Calculated properties

Task: estimate the G0W0@ωB97X-D3(BJ)//ωB97X-D3(BJ) result for gaseous Hf(OiPr)2 (name: diisopropoxohafnium) (remark: not checked against measurements).
Answer: binding energy of the occupied level numbered 13 from the HOMO, degenerate sets counted once 16.6 eV, binding energy of the occupied level numbered 14 from the HOMO, degenerate sets counted once 19.2 eV, binding energy of the occupied level numbered 15 from the HOMO, degenerate sets counted once 19.5 eV, binding energy of the occupied level numbered 16 from the HOMO, degenerate sets counted once 22.6 eV, binding energy of the occupied level numbered 17 from the HOMO, degenerate sets counted once 24.4 eV and binding energy of the occupied level numbered 18 from the HOMO, degenerate sets counted once 30.0 eV

Q: What does G0W0@ωB97X-D3(BJ)//ωB97X-D3(BJ) give for gaseous NbF5(NMe3) (name: pentafluoro(trimethylamine)niobium) (remark: not checked against measurements)?
A: The binding energy of the occupied level numbered 13 from the HOMO, degenerate sets counted once is 16.7 eV, the binding energy of the occupied level numbered 14 from the HOMO, degenerate sets counted once is 17.1 eV, the binding energy of the occupied level numbered 15 from the HOMO, degenerate sets counted once is 17.3 eV, the binding energy of the occupied level numbered 16 from the HOMO, degenerate sets counted once is 17.9 eV, the binding energy of the occupied level numbered 17 from the HOMO, degenerate sets counted once is 21.0 eV and the binding energy of the occupied level numbered 18 from the HOMO, degenerate sets counted once is 24.0 eV.

Q: What does G0W0@ωB97X-D3(BJ)//ωB97X-D3(BJ) give for gaseous SiFBr2 (name: dibromofluorosilyl radical) (remark: not checked against measurements)?
A: The binding energy of the occupied level numbered 13 from the HOMO, degenerate sets counted once is 25.2 eV and the binding energy of the occupied level numbered 14 from the HOMO, degenerate sets counted once is 37.8 eV.

Q: What does G0W0@ωB97X-D3(BJ)//ωB97X-D3(BJ) give for gaseous MoOF3 (name: trifluorooxomolybdenum) (remark: not checked against measurements)?
A: The binding energy of the occupied level numbered 13 from the HOMO, degenerate sets counted once is 29.6 eV, the binding energy of the occupied level numbered 14 from the HOMO, degenerate sets counted once is 36.4 eV and the binding energy of the occupied level numbered 15 from the HOMO, degenerate sets counted once is 37.0 eV.

Q: What does G0W0@ωB97X-D3(BJ)//ωB97X-D3(BJ) give for gaseous SnF(NH2)2 (name: diamidofluorotin) (remark: not checked against measurements)?
A: The binding energy of the occupied level numbered 13 from the HOMO, degenerate sets counted once is 16.9 eV, the binding energy of the occupied level numbered 14 from the HOMO, degenerate sets counted once is 26.3 eV, the binding energy of the occupied level numbered 15 from the HOMO, degenerate sets counted once is 26.8 eV and the binding energy of the occupied level numbered 16 from the HOMO, degenerate sets counted once is 34.5 eV.

Q: What does G0W0@ωB97X-D3(BJ)//ωB97X-D3(BJ) give for gaseous Co(C2H4) (name: (ethylene)cobalt) (remark: not checked against measurements; a ground state's spin is unsure; spin-contaminated)?
A: The binding energy of the occupied level numbered 13 from the HOMO, degenerate sets counted once is 14.8 eV, the binding energy of the occupied level numbered 14 from the HOMO, degenerate sets counted once is 14.9 eV, the binding energy of the occupied level numbered 15 from the HOMO, degenerate sets counted once is 16.1 eV, the binding energy of the occupied level numbered 16 from the HOMO, degenerate sets counted once is 19.5 eV, the binding energy of the occupied level numbered 17 from the HOMO, degenerate sets counted once is 19.8 eV and the binding energy of the occupied level numbered 18 from the HOMO, degenerate sets counted once is 24.4 eV.

Task: estimate the G0W0@ωB97X-D3(BJ)//ωB97X-D3(BJ) result for gaseous GeCl2(PMe3) (name: dichloro(trimethylphosphine)germanium).
Answer: binding energy of the occupied level numbered 13 from the HOMO, degenerate sets counted once 16.4 eV and binding energy of the occupied level numbered 14 from the HOMO, degenerate sets counted once 18.9 eV

Q: What does G0W0@ωB97X-D3(BJ)//ωB97X-D3(BJ) give for gaseous IrCp(C2H4)(CO) (name: carbonyl(cyclopentadienyl)(ethylene)iridium) (remark: not checked against measurements)?
A: The binding energy of the occupied level numbered 13 from the HOMO, degenerate sets counted once is 15.9 eV, the binding energy of the occupied level numbered 14 from the HOMO, degenerate sets counted once is 18.0 eV, the binding energy of the occupied level numbered 15 from the HOMO, degenerate sets counted once is 18.4 eV, the binding energy of the occupied level numbered 16 from the HOMO, degenerate sets counted once is 18.4 eV, the binding energy of the occupied level numbered 17 from the HOMO, degenerate sets counted once is 19.2 eV and the binding energy of the occupied level numbered 18 from the HOMO, degenerate sets counted once is 23.0 eV.